Simulation summary

transition-state theory on HSE06-D3(BJ)//r2SCAN+rVV10 run on a-SiO₂ with an OH site density of 4.1 sites/nm², reaction O-H* + HfCpCl3 → O-Hf(C5H5)Cl2* + HCl (HfCpCl3 = trichloro(cyclopentadienyl)hafnium), 10 Pa gas pressure, 1.45 nm² cell (remark: r2SCAN+rVV10 missed its lab check on sticking probabilities; a lower path may exist; one patch of a glass that a learned potential made; the slab has a lower form) finished: activation energy for reaction out of the adsorbed state from the Arrhenius equation at 250 °C = 0.53 eV, log10 of the surface reaction rate constant relative to the adsorbed state, k in s⁻¹, T = 250 °C = 7.5, log10 kr (reverse reaction, kr in s⁻¹) at 250 °C = 7.3, log10 γ (γ = reaction probability per collision) at 250 °C = -1.3